First-principles data

## zero-bias junction of FE Hf0.5Zr0.5O2(001) (Pca2_1) with Ti-terminated TiN(111) on both sides, monodomain ordered-alloy film 8 cation layers thick, rock-salt TiN strained into registry with it, atomically sharp interfaces, cubic fluorite taken as zero polarization, H added to the top interface at 1/2 per outermost cation, Pup state (toward the top electrode)
PBEsol on r2SCAN+rVV10 geometries results
remark: not checked against measurements; the reference film became distorted at an interface; includes any change in the interface's reconstruction
energy change from the stoichiometric interface (relative to H2 at 0 K, uncorrected): -0.56 eV per H added